Calculated properties

H-terminated Si(111) with one H per top-layer Si atom, etch step (*Si)SiCl3 + HCl(g) → *SiH + SiCl4(g) (HCl breaking the last Si-Si back bond), periodic surface cell, 1.15 nm² in area by RPBE//r²SCAN+rVV10 (remark: not checked against measurements) => reactant adsorption energy before reaction (negative means binding) 0.06 eV, reaction energy ΔE = E(separated products) − E(separated reactants) -0.96 eV, E(adsorbed products) − E(separated reactants) -0.88 eV, E_des of the gaseous product -0.08 eV
amorphous SiO2 surface with a coverage of 4.1 OH/nm², etch step (*O)3SiF + ClF3(g) → (*O)2SiF2 + *OClF2 (ClF3 breaking the Si-O back bond), at the Si atom initially bonded to one F (1.59 Å) and three O (1.60, 1.61, 1.63 Å), 1.63 Å bond cleaved, 1.45 nm² surface cell by HSE06-D3(BJ)//r²SCAN+rVV10 with a ωB97M-V cluster correction (remark: not checked against measurements; one patch of a glass that a learned potential made; one site of one small amorphous model; the reference surface relaxed to a lower form; the surface is metastable, as it has a lower form) => E_ads of the reactant (negative if bound) -0.57 eV, relative energy of the product (separated reactants = 0) -1.16 eV